Calculated properties

## Mg6S5Te (P3m1)
SevenNet-l3i5 (machine-learned potential) results
average volume per atom: 24.8 Å3/atom